DFT results

| Formula | System | Theory | Remark | Result |
|---|---|---|---|---|
| a-InGaZnO4 (low density, 4.75 g/cc) | Zn atom (bonded to 3 O at 1.86 to 1.97 Å), quenched structure 1, no defects | r²SCAN with semicore states | such values missed their lab check; a learned potential made the glass | ⁶⁷Zn quadrupolar coupling constant C_Q 52.1 MHz |
| clean RuAl(110) | Si atom (bonded to O and 3 C) of intact adsorbed SiMe3(OMe), θ = 1.00 nm⁻² | RPBE ΔSCF on r²SCAN+rVV10 geometries | not checked against measurements; at best metastable, as a reacted form is lower; the hole is probably overscreened in this small cell | core-level Si 2p3/2 binding-energy shift (relative to Si bonded to O and 3 C in gaseous SiMe3(OMe), after adding the adsorbate-free surface's work function) -0.20 eV |
| stepped Rh(211) with one Rh atom at a depth of 4.5 Å replaced by Ag | - | RPBE on rescaled rev-vdW-DF2 geometries | the same calculation in rev-vdW-DF2 missed its lab check on pure metals | reaction energy ΔE for host + Ag(s) → Ag-substituted host + Rh(s) 1.17 eV |
| silylation channel of the gas-phase MoOF4 + SiH4 reaction leading to MoO(SiH3)F3 + HF | - | CCSD(T)//ωB97X-D3(BJ) (ωB97X-V for some structures) | not checked against measurements; its basis overbinds saddles with such heavy atoms, so the barrier is probably too low | enthalpy of activation at 298 K (singlet pathway, from separated reactants) 181.4 kJ mol⁻¹ |